First-principles data

* Ga2Al4N5P (P3m1): LDA density of states within about 0.4 eV of the Fermi level 0.081 states/eV per atom